Calculated properties

Formula & Space group & System & Theory & Remark & Result \\
\hline
amorphous SiO$_2$ slab terminated with OH at an areal density of 4.1 nm⁻² & - & etch step (*O)2Si(OH)2 + H3PO4(g) → (*O)Si(OH)2(OPO(OH)2) + *OH (H3PO4 breaking the Si-O back bond; once the site has reacted with 1 H2O), reacting Si initially has O nearest neighbors at 1.61, 1.63, 1.63 and 1.63 Å and loses its bond to the one at 1.63 Å, 1.45 nm² cell & r2SCAN+rVV10 & one patch of a glass that a learned potential made; one site of one small amorphous model; the surface is metastable, as it has a lower form & change in outward dipole moment per cell from the initial surface to the adsorbed products -0.02 e Å \\
reaction HCOOH* → HCO* + OH* on Ru(0001) precovered with 1.9 (EtCp) per nm² & - & supercell area of 1.59 nm² & RPBE//rev-vdW-DF2 & the clean surface's cell may differ in width & ΔE$_a$,app (covered − clean), with gas-phase reference states 0.27 eV \\
o-HfO$_2$ & Pca2$_1$ & diffusion of Hf-site W via Hf vacancies, path: the lowest for long-range travel along one line, charge -2 & HSE06 & a rival form or path lies close; not checked against measurements & pressure derivative of the migration barrier, dE_m/dP -0.7 Å^3; strain derivative of the migration barrier for biaxial strain in the (001) plane (tensile positive) 166 meV/%; strain derivative of the migration barrier for uniaxial stress along [100] (tensile strain positive) -9 meV/% \\
amorphous InGaZnO$_4$ cooled from the melt at 3 K/ps & - & O atom (bonded to 3 Ga; 2.69 Å from the defect) at an O vacancy holding one H (charge -1; as H on metal; the missing O was bonded to 2 Ga and 2 Zn; nearest metals Zn at 1.3 Å, Zn at 1.6 Å, Ga at 2.3 Å, In at 2.8 Å and Ga at 3.2 Å) & HSE06 on r2SCAN geometries & such values missed their lab check; a learned potential made the glass; it may ionize in a larger cell; metals trap two of the electrons, and in HSE06 such forms are almost never as stable as charge +1 & ¹⁷O quadrupolar coupling constant C_Q 6.11 MHz \\
fully passivated Si(100)-2×1 with one NH$_2$ on each dimer atom along one side of the row and one H on each along the other & - & band of the antisymmetric Si-C stretch of CH3 bonded to Si (mixed with the rock of CH3 bonded to Si; 2 modes per cell) at the reacting site after the step N-H* + SiMe3(NMe2) → N-SiMe3* + HNMe2, 1.2 nm² surface cell & rev-vdW-DF2 & the product may have lower forms & mean length of the bonds involved in the stretch 1.881 Å \\
amorphous indium-gallium oxide (1:1 In:Ga) & - & O atom (neighbours Ga at 2.00 Å (which has 4 O), Ga at 2.12 Å (5 O), In at 2.21 Å (5 O), In at 2.32 Å (6 O); 2.07 Å from the defect) at an O vacancy (charge +1; the missing O was bonded to 3 In and 1 Ga; nearest metals Ga at 2.1 Å, In at 2.1 Å, In at 2.3 Å, In at 2.5 Å and Ga at 3.3 Å) & LAK on r2SCAN geometries & a learned potential made the glass; this form is never the stable one in HSE06 & atomic s spin population ρ$_s$ in the PAW sphere 0.007 electrons; atomic p spin population (PAW sphere) 0.047 electrons \\
amorphous Ga2O3 & - & Ga atom (bonded to 5 O; to 4 O without the defect; 2.37 Å from the defect) at interstitial H (charge -1; as a hydroxyl; nearest metals Ga at 2.4 Å, Ga at 2.4 Å, Ga at 2.5 Å, Ga at 2.8 Å and Ga at 3.2 Å) & r2SCAN & such values missed their lab check; a learned potential made the glass; metals trap two of the electrons, and in HSE06 such forms are almost never as stable as charge +1; includes a lasting rearrangement of the glass & ⁷¹Ga quadrupolar coupling constant C_Q 19.5 MHz; EFG asymmetry parameter η 0.12 \\
surface reaction SiCl(CH$_3$)$_3$_ads → Si(CH$_3$)$_3$_ads + Cl_ads on single-crystal Mo(110) & - & - & r2SCAN+rVV10//rev-vdW-DF2 & the same calculation in rev-vdW-DF2 missed its lab check & activation energy from the adsorbed reactant 0.39 eV; energy of the activated complex relative to the reactant in the gas phase -0.41 eV \\